Crystal  Space group  System  Functional  Remark  Result  experimental value
Zn2Cd2SSe2Te  P1  -  PBEsol  -  volume 25.5 Å³ per atom  -
Ca4AsSbO  I4mm, tetragonal  (100) in-plane biaxial strain of -0.8%  LDA  -  volume 22.5 Å³ per atom  -
WCu2Ag  P4/mmm  on the lattice of WPd2Ag  r2SCAN  -  resistivity at 300 K 18.4 μΩ cm  -
ZnSc2SnN4  I-4  -  LDA  doubtful  hole mass (harmonic mean over directions) 2.118 m_e  -
InGeS3  P-31m  -  GW (G0W0@HSE06)  -  calculated smallest direct gap 3.064 eV  -
HfTa4  C2/m, monoclinic  -  optB86b-vdW  -  density of states within about 0.2 eV of the Fermi level 1.490 states/eV per atom  -
SiTeS  Ima2  -  HSE06+D3  -  highest zone-centre vibration of the computed cell 572.2 cm⁻¹  -
HfTa2C3  Immm, orthorhombic  -  r2SCAN  without LO-TO splitting  top optical phonon 652 cm⁻¹  -
LiYPdGe  F-43m, cubic  in the unit cell of LiYPdSn  MVS  -  calculated band gap 0.28 eV  -
MgBiSbF8  Cm  -  r²SCAN+D3(BJ)  -  density 5.457 g/cm³; mean distance to the nearest neighbour 2.021 Å; lattice constant a 9.526 Å; lattice constant b 7.078 Å; lattice constant c 4.843 Å; β of the conventional cell 109.1 °  -
CuGeP2  I-42d, tetragonal  -  r2SCAN  without LO-TO splitting  top optical phonon 363 cm⁻¹  -
Y2O3  Pbcn  -  r2SCAN  -  static permittivity 18.3  Y2O3 (Ia-3): static permittivity 15 (gate dielectric)